First-principles data

HSE06 run on wurtzite AlN (P63mc), interstitial N finished: defect magnetic moment μ in the q = +3 state = 0 μ_B, defect magnetic moment μ in the q = +2 state = 1 μ_B, defect magnetic moment μ in the q = +1 state = 2 μ_B, defect magnetic moment μ in the q = 0 state = 1 μ_B, defect magnetic moment μ in the q = -1 state = 0 μ_B, defect magnetic moment μ in the q = -3 state = 0 μ_B
HSE06 run on monoclinic hafnium oxide (P2_1/c, No. 14), Nb–C complex (NbHf–CO) (remark: C_O–Nb_Hf(+7) may not be converged) finished: defect magnetic moment μ in the q = +7 state = 0 μ_B
HSE06 run on α-alumina, Si–N complex (SiAl–NO) (remark: N_O–Si_Al(+4) may not be converged) finished: defect magnetic moment μ in the q = +4 state = 0 μ_B
HSE06 run on 4H-silicon carbide, vacancy–N complex (VC–NC) finished: defect magnetic moment μ in the q = +3 state = 0 μ_B, defect magnetic moment μ in the q = +2 state = 1 μ_B, defect magnetic moment μ in the q = +1 state = 0 μ_B, defect magnetic moment μ in the q = 0 state = 1 μ_B, defect magnetic moment μ in the q = -1 state = 0 μ_B
HSE06 run on diamond (carbon), Sn–Ge complex (SnC–GeC) (remark: Ge_C–Sn_C(0) may not be converged) finished: defect magnetic moment μ in the q = 0 state = 0 μ_B
HSE06 run on wurtzite GaN (P63mc), interstitial F next to interstitial F finished: defect magnetic moment μ in the q = -1 state = 1 μ_B, defect magnetic moment μ in the q = -2 state = 0 μ_B
HSE06 run on quartz (silica) (P3_221, No. 154), vacancy–Sn complex (VSi–SnSi) (remark: Sn_Si–v_Si(0) may not be converged; Sn_Si–v_Si can rearrange into a lower defect) finished: defect magnetic moment μ in the q = 0 state = 0 μ_B
HSE06 run on monoclinic zirconia, substitutional La on the Zr site (LaZr) (remark: the host may rearrange around La_Zr(+2)) finished: defect magnetic moment μ in the q = +2 state = 3 μ_B
HSE06 run on rutile tin dioxide (P4_2/mnm, No. 136), vacancy–Sb complex (VO–SbSn) finished: defect magnetic moment μ in the q = +3 state = 0 μ_B, defect magnetic moment μ in the q = +1 state = 0 μ_B
HSE06 run on silicon (Si), O–Au complex (O_{i}–Au_{Si}) finished: defect magnetic moment μ in the q = +1 state = 0 μ_B, defect magnetic moment μ in the q = 0 state = 1 μ_B, defect magnetic moment μ in the q = -1 state = 0 μ_B
HSE06 run on gallium arsenide (GaAs), Zn–C complex (ZnGa–CAs) finished: defect magnetic moment μ in the q = -2 state = 0 μ_B
HSE06 run on zinc-blende InP (F-43m), C on P's site next to a vacancy of In (remark: C_P–v_In can rearrange into a lower defect) finished: defect magnetic moment μ in the q = -3 state = 1 μ_B
HSE06 run on zinc blende SiGe, O–F complex (O_{i}–F_{i}), ordered alloy phase finished: defect magnetic moment μ in the q = +1 state = 0 μ_B, defect magnetic moment μ in the q = -1 state = 0 μ_B
HSE06 run on anatase titanium dioxide (I4_1/amd, No. 141), Y–N complex (YTi–NO) (remark: N_O–Y_Ti(+4) has rearranged away from the named sites; N_O–Y_Ti(+4) may not be converged; the host may rearrange around N_O–Y_Ti(+4)) finished: defect magnetic moment μ in the q = +4 state = 0 μ_B
HSE06 run on rutile germanium dioxide (P4_2/mnm, No. 136), vacancy on the Ge sublattice (VGe) (remark: the host may rearrange around v_Ge(-1); v_Ge can rearrange into a lower defect) finished: defect magnetic moment μ in the q = -1 state = 1 μ_B
HSE06 run on wurtzite ZnO (P63mc), Ga on Zn's site next to Na on Zn's site finished: defect magnetic moment μ in the q = 0 state = 0 μ_B
HSE06 run on InGaZnO4 (P2/m), Hf on In's site next to a vacancy of Ga, an ordered alloy (remark: Hf_In–v_Ga(+2) can rearrange into a lower defect; the host may rearrange around Hf_In–v_Ga(+2); Hf_In–v_Ga can rearrange into a lower defect; another spin is within 0.1 eV) finished: defect magnetic moment μ in the q = +2 state = 0 μ_B
HSE06 run on β-gallium oxide (C2/m, No. 12), vacancy–In complex (VGa–InGa) (remark: In_Ga–v_Ga(+1) can rearrange into a lower defect; In_Ga–v_Ga can rearrange into a lower defect; the host may rearrange around In_Ga–v_Ga(+1); another spin is within 0.1 eV) finished: defect magnetic moment μ in the q = +1 state = 0 μ_B
HSE06 run on hexagonal La2O3 (P-3m1), Si on La's site next to Sr on La's site finished: defect magnetic moment μ in the q = +1 state = 1 μ_B, defect magnetic moment μ in the q = 0 state = 0 μ_B, defect magnetic moment μ in the q = -2 state = 0 μ_B
HSE06 run on HfSiO4 (I41/amd), O vacancy finished: defect magnetic moment μ in the q = +2 state = 0 μ_B, defect magnetic moment μ in the q = 0 state = 0 μ_B
HSE06 run on hexagonal boron nitride, Mg–Be complex (MgB–BeB) (remark: the host may rearrange around Be_B–Mg_B(+1)) finished: defect magnetic moment μ in the q = +1 state = 1 μ_B
HSE06 run on wurtzite BeO (P63mc), vacancy of Be next to a vacancy of Be (remark: v_Be–v_Be(-4) may not be converged; v_Be–v_Be can rearrange into a lower defect) finished: defect magnetic moment μ in the q = -4 state = 0 μ_B
HSE06 run on β-Si3N4 (P63/m), C on N's site next to Mg on Si's site (remark: C_N–Mg_Si can rearrange into a lower defect) finished: defect magnetic moment μ in the q = +2 state = 1 μ_B, defect magnetic moment μ in the q = +1 state = 0 μ_B, defect magnetic moment μ in the q = 0 state = 1 μ_B, defect magnetic moment μ in the q = -1 state = 0 μ_B, defect magnetic moment μ in the q = -2 state = 1 μ_B, defect magnetic moment μ in the q = -3 state = 0 μ_B
HSE06 run on 2H-WSe2 (P63/mmc), Cl on Se's site next to N on Se's site finished: defect magnetic moment μ in the q = 0 state = 0 μ_B